Calculated properties

When the reaction Ru(chd)(CO)3 → C9H7O3Ru* + H* (by C-H scission; Ru(chd)(CO)3 = tricarbonyl(1,3-cyclohexadiene)ruthenium) on clean TiSi$_2$(001) with the C54 structure (1.57 nm² supercell, gas pressure 10 Pa) is calculated with transition-state theory on r²SCAN+rVV10 (remark: this method missed its lab check on sticking probabilities; the product is barely a minimum; the slab has a lower form; with estimated vibrations), the log10 of the rate constant of the reverse reaction in s⁻¹ at 250 °C is 10.9.

When P at the Σ7(321)[$\bar{1}$11] symmetric tilt GB in fcc Rh (interstitial segregant, 1.23 atoms/nm² of boundary) is calculated with r2SCAN, the nearest-neighbour P–Rh spacing (minimum) is 2.25 Å, the q$_{Bader}$(P solute) is 0.14 e and the extra boundary-normal displacement of the grains compared with the clean boundary (positive = expansion) is 0.12 Å.

When an ordered monolayer of the phosphonic acid C12H27O3P (R-PO(OH)2 → RPO3H* + ½ H2, R = dodecyl) on bare (111)-oriented gold surface (packing density 4.58 molecules/nm², 1 per supercell) is calculated with optB88-vdW on rev-vdW-DF2 geometries (remark: this kind of calculation missed its lab check; such changes were mostly too negative; noisy by about 0.05 eV; without the herringbone reconstruction), the Φ$_{coated}$ − Φ$_{uncoated}$ is -1.18 eV.

We ran RPBE//r²SCAN+rVV10 on the removal of one surface atom as RuF5(g) on Ru(0001) slab, initially bare, with F surface coverage of 11.9 atoms per square nanometre (0.76 nm² surface cell) (remark: not checked against measurements; an upper bound) and found that its ΔE$_{rem}$ (minimum over sites found, any ligands supplied by the surface) is 3.72 eV.